Computed values

1. NaBaHgBi in F-43m, V_Na^0, 32-atom cell, chemical potentials of the pure elements: r2SCAN formation energy 1.78 eV